When monoclinic MnPTe3 in C2, #5 is calculated with LDA (remark: doubtful: it includes the strain energy of another functional's geometry), the formation energy is 0.07 eV/atom.
We ran PW91 on In2GeSiO7 in Cm (remark: doubtful: it includes the strain energy of another functional's geometry) and found that its formation energy is -1.91 eV/atom.
When rhombohedral BaHfSiCl in R3m, #160 is calculated with GGA-PBEsol, the formation energy is -0.93 eV/atom.
We ran GGA-PBE on orthorhombic BaSrSb in Imm2, #44 and found that its formation energy is -0.84 eV/atom.
When monoclinic ordered Zr0.5Ti0.5C in C2/m, #12 is calculated with LDA, the formation energy is -0.86 eV/atom.
When monoclinic Sc2AlN3 in C2/m, #12 is calculated with PET-OMAD-S (machine-learned potential), the formation energy is -1.78 eV/atom.
We ran PBE+rVV10L on CrFeZnGa in P4mm and found that its formation energy is 0.08 eV/atom.
When hexagonal Na2Hg2CTe in P-6m2, #187 is calculated with r²SCAN (remark: doubtful: it includes the strain energy of another functional's geometry), the formation energy is 0.59 eV/atom.
We ran GGA-PBEsol on cubic NaWO3 and found that its formation energy is -2.19 eV/atom.
When tetragonal ordered Hg0.5Zn0.5Al3 in P4/mmm, #123 is calculated with r²SCAN, the formation energy is 0.12 eV/atom.
When tetragonal Ca2InVO6 in P4/mmm, #123 is calculated with GGA-PBEsol, the formation energy is -2.33 eV/atom.
When monoclinic ordered In0.5Ga0.5Sb in Cm, #8 (atomic ordering with P1 symmetry) is calculated with PBE+D3 (remark: doubtful: it includes the strain energy of another functional's geometry), the formation energy is -0.13 eV/atom.
When GeTi3C3Sn in P3m1 is calculated with r²SCAN (remark: doubtful: it includes the strain energy of another functional's geometry), the formation energy is -0.11 eV/atom.
When Al8P3As5 in Cm (Cm order with 54% unlike pairs) is calculated with PET-MAD-S 1.6 (machine-learned potential), the formation energy is -0.66 eV/atom.
We ran revTPSS on trigonal Hf3W3CN5 in P3m1, #156 (remark: doubtful: it includes the strain energy of another functional's geometry) and found that its formation energy is -0.80 eV/atom.
When Pb2Si4C5Ge in P3m1 is calculated with rev-vdW-DF2, the formation energy is 0.35 eV/atom.
When trigonal TiMo2NbCo8 in P3m1, #156 is calculated with GGA-PBEsol, the formation energy is -0.13 eV/atom.
When a sheet of GeSSe is calculated with GGA-PBEsol, the formation energy is -0.18 eV/atom.
When orthorhombic RuVO4 in Cmmm, #65 is calculated with BLYP (remark: doubtful: it includes the strain energy of another functional's geometry), the formation energy is -1.94 eV/atom.
We ran PBE+U on monoclinic FeNi2P2O8 in P21/c, #14 and found that its formation energy is -2.18 eV/atom.
When tetragonal Pd3In4 in I4/mmm, #139 is calculated with PET-OMat-S (machine-learned potential) (remark: doubtful: it relaxed to a cell whose proportions differ from the given one's by over 8%), the formation energy is -0.40 eV/atom.
We ran GGA-PBE on monoclinic AgMg2InSe4 in Cm, #8 and found that its formation energy is -0.82 eV/atom.
We ran LDA on LiPbSi in P63/mmc and found that its formation energy is 0.06 eV/atom.
We ran GGA-PBE on TaNb3N4 in Pm and found that its formation energy is -0.76 eV/atom.
We ran rev-vdW-DF2 on tetragonal ordered PbS0.5Se0.5 in P4mm, #99 and found that its formation energy is -0.60 eV/atom.
When monoclinic ordered VTa0.5Nb0.5O4 in Pm, #6 (FM state) is calculated with vdW-DF-C09 (remark: doubtful: it includes the strain energy of another functional's geometry), the formation energy is -2.78 eV/atom.
We ran r²SCAN+rVV10 on cubic Mg7Mn in Fm-3m, #225 (remark: not the ground state; doubtful: it includes the strain energy of another functional's geometry) and found that its formation energy is 0.07 eV/atom.
We ran SevenNet-l3i5 (machine-learned potential) on monoclinic ZrSiO4 (zirconium silicate) in P21/m, #11 and found that its formation energy is -2.89 eV/atom. Experimentally, ZrSiO4 (zircon, I41/amd) has a formation enthalpy of -2033.4 kJ/mol (298 K).
When hexagonal MoReS4 in P-6m2, #187 is calculated with r²SCAN (remark: doubtful: it includes the strain energy of another functional's geometry), the formation energy is -0.63 eV/atom.
We ran PBE+D3(BJ) on monoclinic AlPS2Te2 in C2, #5 and found that its formation energy is -0.27 eV/atom.
We ran PBE+D3(BJ) on InGaAlAs3 in Cm and found that its formation energy is -0.30 eV/atom.
When a sheet of ordered ZrS1.5Se0.5 is calculated with r²SCAN, the formation energy is -1.74 eV/atom.